Calculations on C10H16N4O4 [P21/c] (at 1 GPa) with HSE06+D3(BJ) yield a lowest zone-centre optic mode frequency (negative when imaginary) of 24.49 cm-1. With PBEsol, we obtain for SrMgAg2In2 [P-3m1] a lowest zone-centre optic mode frequency (negative when imaginary) of 51.84 cm-1. Calculations on ordered Ni3Sn0.25Si0.75 [P4/mmm] with SevenNet-0 (machine-learned potential) yield a lowest zone-centre optic mode frequency (negative when imaginary) of 60.20 cm-1. Calculations on Lu6Cu2ZnAg3 [I4mm] with SevenNet-l3i5 (machine-learned potential) yield a lowest zone-centre optic mode frequency (negative when imaginary) of 40.33 cm-1. With HSE06, we obtain for ordered LaPd2Sn1.5Si0.5 [P-4m2] a lowest zone-centre optic mode frequency (negative when imaginary) of 43.02 cm-1. With r²SCAN, we obtain for NbPt2Ni [I4/mmm] a lowest zone-centre optic mode frequency (negative when imaginary) of 117.2 cm-1. With EAM (force field), we obtain for Ag5Al4 [Immm] a lowest zone-centre optic mode frequency (negative when imaginary) of 88.20 cm-1. Calculations on Sr2NiAg [P63/mmc] with MACE-MPA-0 (machine-learned potential) yield a lowest zone-centre optic mode frequency (negative when imaginary) of 19.26 cm-1.